{"formula": "Mg2SSe", "sg": "P-4m2", "case": "+1% uniaxial strain along [110], other dimensions held", "xc": "WC", "total energy per atom referenced to zero strain [meV per atom]": 0.351, "applied uniaxial stress (σ > 0 for tension) [GPa]": 0.646}
{"formula": "full-Heusler CrCo2Al", "case": "+2.4% (001) biaxial strain", "xc": "PET-OMat-S (machine-learned potential)", "total energy per atom referenced to zero strain [meV per atom]": 10.32, "average in-plane stress (tensile positive) [GPa]": 6.049}
{"formula": "wurtzite magnesium monoxide", "case": "under uniaxial strain of -2.4% in the [1-100] direction, other dimensions fixed", "xc": "rigid-ion Morse (force field)", "total energy per atom referenced to zero strain [meV per atom]": 3.766, "applied uniaxial stress (σ > 0 for tension) [GPa]": -4.196}
{"formula": "Li2GaAlO4", "sg": "C2/m, No. 12", "case": "+1.5% (010) biaxial strain", "xc": "PET-OMAD-S+D3(BJ) (machine-learned potential)", "total energy per atom referenced to zero strain [meV per atom]": 3.598, "average in-plane stress (tensile positive) [GPa]": 4.584}
{"formula": "K2TaNbO6", "sg": "P4/mmm, No. 123", "case": "under uniaxial strain of +2.4% in the [001] direction", "xc": "PET-OMat-S (machine-learned potential)", "total energy per atom referenced to zero strain [meV per atom]": 7.859, "applied uniaxial stress (σ > 0 for tension) [GPa]": 7.694}
{"formula": "tiemannite (mercury(II) selenide)", "case": "+1.5% (001) biaxial strain", "xc": "PET-OMAD-S (machine-learned potential)", "total energy per atom referenced to zero strain [meV per atom]": 1.373, "average in-plane stress (tensile positive) [GPa]": 0.503}
{"formula": "SnPtSe4", "case": "sheet, -2% biaxial strain in its plane", "xc": "GGA-PBEsol", "total energy per atom referenced to zero strain [meV per atom]": 9.101, "mean in-plane stress (σ_xx + σ_yy)/2 (negative in compression) [N/m]": -1.861}
{"formula": "CoNi7Ge4Si4", "sg": "Pm, No. 6", "case": "+2% (010) biaxial strain", "xc": "SevenNet-0 (machine-learned potential)", "total energy per atom referenced to zero strain [meV per atom]": 1.678, "average in-plane stress (tensile positive) [GPa]": 1.056}
{"formula": "Al3P2As", "sg": "Imm2, No. 44", "case": "under uniaxial strain of +1% in the [001] direction", "xc": "GGA-PBEsol", "total energy per atom referenced to zero strain [meV per atom]": 0.516, "applied uniaxial stress (σ > 0 for tension) [GPa]": 0.804}
{"formula": "Ta2NbGe3Si3", "sg": "C2, No. 5", "case": "under uniaxial strain of +0.5% in the [100] direction", "xc": "PET-OMat-S (machine-learned potential)", "total energy per atom referenced to zero strain [meV per atom]": 0.314, "applied uniaxial stress (σ > 0 for tension) [GPa]": 1.280}
{"formula": "WMoS3Te", "sg": "P3m1, No. 156", "case": "-3% (0001) biaxial strain", "xc": "PET-OMAD-S+D3(BJ) (machine-learned potential)", "total energy per atom referenced to zero strain [meV per atom]": 27.99, "average in-plane stress (tensile positive) [GPa]": -8.631}
{"formula": "α-cristobalite silicon(IV) oxide", "case": "under uniaxial strain of +1% in the [001] direction", "xc": "SevenNet-l3i5 (machine-learned potential)", "total energy per atom referenced to zero strain [meV per atom]": 0.219, "applied uniaxial stress (σ > 0 for tension) [GPa]": 0.461}
{"formula": "W2MoO9", "sg": "P-3m1, No. 164", "case": "under uniaxial strain of +3% in the [0001] direction", "xc": "GGA-PBEsol", "total energy per atom referenced to zero strain [meV per atom]": 7.005, "applied uniaxial stress (σ > 0 for tension) [GPa]": 5.767}
{"formula": "CdMnO2", "sg": "C2/m, No. 12", "case": "under uniaxial strain of +1.6% in the [100] direction, other dimensions fixed", "xc": "PET-OMat-S (machine-learned potential)", "remark": "doubtful", "total energy per atom referenced to zero strain [meV per atom]": 1.952, "applied uniaxial stress (σ > 0 for tension) [GPa]": 3.137}
{"formula": "Ta2O5 (ditantalum pentoxide)", "sg": "Pmm2, No. 25", "case": "under uniaxial strain of -2.4% in the [010] direction", "xc": "PET-OMat-S (machine-learned potential)", "total energy per atom referenced to zero strain [meV per atom]": 4.989, "applied uniaxial stress (σ > 0 for tension) [GPa]": -5.317}
{"formula": "chalcopyrite CGSe", "case": "-0.8% (001) biaxial strain", "xc": "PET-OMAD-S (machine-learned potential)", "total energy per atom referenced to zero strain [meV per atom]": 0.639, "average in-plane stress (tensile positive) [GPa]": -0.597}
{"formula": "Ag4PdNiSn2", "sg": "P-4m2, No. 115", "case": "[001]–[110] shear strain: +3%", "xc": "MACE-MPA-0 (machine-learned potential)", "remark": "doubtful: it relaxed to a cell whose proportions differ from the given one's by over 8%", "total energy per atom referenced to zero strain [meV per atom]": 1.398, "stress in shear [GPa]": 0.828}
{"formula": "In3PAs2", "sg": "P3m1, No. 156", "case": "+1.5% (0001) biaxial strain", "xc": "GGA-PBE", "total energy per atom referenced to zero strain [meV per atom]": 3.794, "average in-plane stress (tensile positive) [GPa]": 1.561}
{"formula": "Sr2ZrTiO6", "sg": "I4/m, No. 87", "case": "+0.75% (100) biaxial strain", "xc": "PET-MAD-S 1.6 (machine-learned potential)", "total energy per atom referenced to zero strain [meV per atom]": 1.511, "average in-plane stress (tensile positive) [GPa]": 2.441}
{"formula": "Hg2SSe", "sg": "P3m1", "case": "-2% biaxial strain in the (0001) plane", "xc": "Stillinger-Weber (force field)", "total energy per atom referenced to zero strain [meV per atom]": 6.728, "average in-plane stress (tensile positive) [GPa]": -2.058}
{"formula": "33R-carborundum", "sg": "R3m, No. 160", "case": "under uniaxial strain of +1.6% in the [0001] direction", "xc": "Tersoff (force field)", "total energy per atom referenced to zero strain [meV per atom]": 4.387, "applied uniaxial stress (σ > 0 for tension) [GPa]": 8.632}
{"formula": "LiLaSb2O7", "sg": "I-4m2", "case": "-4.5% biaxial strain in the (001) plane, other dimensions held", "xc": "PET-OMat-S+D3(BJ) (machine-learned potential)", "total energy per atom referenced to zero strain [meV per atom]": 43.89, "average in-plane stress (tensile positive) [GPa]": -12.61}
{"formula": "PtPd2NiSi4", "sg": "Pm, No. 6", "case": "[001]–[010] shear strain: +1.12%", "xc": "SevenNet-0 (machine-learned potential)", "total energy per atom referenced to zero strain [meV per atom]": 0.236, "stress in shear [GPa]": 0.465}
{"formula": "HfNbO4", "sg": "P-4m2, No. 115", "case": "+2% (001) biaxial strain", "xc": "GGA-PBE", "total energy per atom referenced to zero strain [meV per atom]": 14.83, "average in-plane stress (tensile positive) [GPa]": 10.88}
{"formula": "SnGe2N4", "sg": "Imma, No. 74", "case": "(001) biaxial strain, ε_∥ = +1.5%, ε_⊥ = 0", "xc": "GGA-PBE", "total energy per atom referenced to zero strain [meV per atom]": 6.225, "average in-plane stress (tensile positive) [GPa]": 5.897}
{"formula": "BiSb5Te9", "case": "2D form, +1% in-plane uniaxial strain perpendicular to the shortest lattice vector", "xc": "PET-OMat-S+D3(BJ) (machine-learned potential)", "total energy per atom referenced to zero strain [meV per atom]": 0.489, "uniaxial membrane stress (negative in compression) [N/m]": 0.477}
{"formula": "Mg2SnGeO6", "sg": "R3, No. 146", "case": "[0001]–[11-20] shear strain: +0.75%", "xc": "RPBE", "remark": "doubtful: it includes the strain energy of another functional's geometry", "total energy per atom referenced to zero strain [meV per atom]": 0.156}
{"formula": "SnSiGe2", "sg": "R3m", "case": "+1.6% biaxial strain in the (0001) plane", "xc": "MACE-MPA-0 (machine-learned potential)", "total energy per atom referenced to zero strain [meV per atom]": 4.540, "average in-plane stress (tensile positive) [GPa]": 1.743}
{"formula": "Ti4VCN4", "sg": "Immm, No. 71", "case": "-1.6% (001) biaxial strain", "xc": "MACE-MPA-0 (machine-learned potential)", "total energy per atom referenced to zero strain [meV per atom]": 9.071, "average in-plane stress (tensile positive) [GPa]": -9.888}
{"formula": "TiNbAlC", "sg": "P-3m1, No. 164", "case": "under uniaxial strain of +2.4% in the [1-100] direction", "xc": "LDA", "total energy per atom referenced to zero strain [meV per atom]": 7.036, "applied uniaxial stress (σ > 0 for tension) [GPa]": 6.871}
{"formula": "Fe2CoMn", "sg": "R3m, No. 160", "case": "-1% (0001) biaxial strain", "xc": "MEAM (force field)", "total energy per atom referenced to zero strain [meV per atom]": 2.274, "average in-plane stress (tensile positive) [GPa]": -3.171}
{"formula": "HfTi3O8", "sg": "Cm", "case": "-1.5% biaxial strain in the (001) plane", "xc": "PET-OMAD-S (machine-learned potential)", "total energy per atom referenced to zero strain [meV per atom]": 5.435, "average in-plane stress (tensile positive) [GPa]": -4.568}